DFT results

monoclinic HfO2 (P21/c), Sc on Hf's site next to a vacancy of O, charge 0, spin 1/2, on the O site with 3 Hf at a mean 2.08 Å, about C1 symmetry, nucleus: Hf with 6 O at 2.04 to 2.22 Å, 3.43 Å from the atom with the most spin | PBEsol on HSE06 geometries | N↑ − N↓ in the atom's Voronoi cell: 0.202 electrons
3C-SiC (F$\bar{4}$3m, No. 216), Al–Al defect pair (Al$_\text{Si}$–Al$_\text{Si}$), 3C polytype, charge -1, spin 1/2, about C2v symmetry, nucleus: Si with 4 C at 1.85 to 1.89 Å, 3.57 Å from the atom with the most spin, mean of 4 alike | DFT-HSE06 | N↑ − N↓ in the atom's Voronoi cell: -0.002 electrons | local s-channel spin population (PAW-sphere projection): -0.001 electrons | p-orbital spin population in the atom's PAW sphere: -0.002 electrons | integrated d spin density inside the atomic PAW sphere: 0.002 electrons